Formula, Case, Functional, Remark, Result
AlN, "C–Zr defect pair (C_N–Zr_Al), charge -1, spin 1/2, about Cs symmetry, nucleus: Al with 4 N at 1.86 to 1.91 Å, 3.01 Å from the atom with the most spin", HSE06 hybrid DFT, -, e²qQ/h of ²⁷Al -2.15 MHz; asymmetry parameter of the electric-field-gradient (EFG) tensor 0.08; local spin population from Voronoi analysis 0.018 electrons; s-projected spin magnetization within the atom's PAW sphere 0.003 electrons; integrated d spin density inside the atomic PAW sphere 0.006 electrons
sapphire (Al2O3), "Ca substituting for Al, charge +2, spin 3/2, about C3 symmetry, nucleus: Al with 6 O at 1.85 to 1.97 Å, 1.88 Å from the atom with the most spin, mean of 3 alike", HSE06 hybrid DFT, the ground state is unsure, e²qQ/h of ²⁷Al -1.14 MHz; asymmetry parameter of the electric-field-gradient (EFG) tensor 0.80; local spin population from Voronoi analysis -0.004 electrons; s-projected spin magnetization within the atom's PAW sphere -0.001 electrons; p-projected spin magnetization within the atom's PAW sphere -0.002 electrons; integrated d spin density inside the atomic PAW sphere -0.001 electrons